Y2Ge3 [Immm], neutral Y interstitial, 25-atom cell
functional: PBEsol
density of states within about 0.4 eV of the Fermi energy: 0.470 states/eV per atom

Nb2W3Si3C8 [#156], substitutional Ga impurity at the Si site (site 1 of 3), 8.33% Ga doping
functional: MS-B86bl
density of states within about 0.4 eV of the Fermi energy: 0.428 states/eV per atom

Ta3Cu2 [#139], substitutional W impurity at the Ta site (14-fold site), 16.7% W doping
functional: MS-B86bl
density of states within about 0.4 eV of the Fermi energy: 0.516 states/eV per atom

PdAuBi6 [#148], neutral Bi-on-Au antisite defect, 32 atoms per supercell
functional: PBEsol
density of states within about 0.4 eV of the Fermi energy: 0.514 states/eV per atom

Y2Zn6Ge3 [#189]
functional: HSE06
density of states within about 0.4 eV of the Fermi energy: 0.137 states/eV per atom

Sr2Pd4InAs3 [#21], substitutional Co impurity at the Pd site (site 1 of 3), 1 out of 12
functional: r2SCAN
density of states within about 0.4 eV of the Fermi energy: 0.496 states/eV per atom
spin polarization near the Fermi level: -1.53 %
cell spin magnetic moment: 2.011 μ_B
maximum local spin moment: 1.824 μ_B

TaNb2CrN2 [P4/nmm], Ni substituting for Cr, 1 in 8
functional: r2SCAN
density of states within about 0.4 eV of the Fermi energy: 0.550 states/eV per atom

Co9B2Ge4 [#121]
functional: r2SCAN
density of states within about 0.4 eV of the Fermi energy: 0.590 states/eV per atom
spin polarization near the Fermi level: -30.23 %
maximum local spin moment: 0.951 μ_B

Ti4AuC2As [#187], neutral C vacancy defect, 32 atoms per supercell
functional: PBEsol
density of states within about 0.4 eV of the Fermi energy: 0.665 states/eV per atom

Au3Cu12Zn11Ag [#42]
functional: BEEF-vdW
remark: doubtful
density of states within about 0.4 eV of the Fermi energy: 0.293 states/eV per atom

WCoNi [#5]
functional: HSE12s
density of states within about 0.4 eV of the Fermi energy: 0.501 states/eV per atom

V4Cr3Ru [#47]
functional: rMS-RPBEl
density of states within about 0.4 eV of the Fermi energy: 0.672 states/eV per atom